At the r2SCAN, against HSE06's band edges level, sodium at an interstitial site ($\mathrm{Na_{i}}$) in monoclinic Mg1 O6 Si1 Y2 [P2$_1$/c, monoclinic] shows a position of the defect's donor level below E$_{CBM}$ of 1.60 eV and an ionization energy of the deepest defect level, measured from the nearer band edge of 1.60 eV.